First-principles data

Compound	Space group	System	Method	Density of states within about 0.4 eV of the Fermi level [states/eV per atom]
trigonal Al3Ga3N5P	P3m1, trigonal	Si_{Ga} defect (site 2 of 3), 1-in-9 replacement	PBE	0.124
tetragonal ruthenium dioxide (RuO2)	P4_2/mnm, tetragonal	-	r²SCAN	0.601
tetragonal silicon carbide (SiC)	I4/mmm, tetragonal	B_{C} defect, +2% biaxial strain in the (001) plane, 1/16 doping	PBE+D3(BJ)	0.163
SnGe	P4/nmm	-	PBEsol	0.501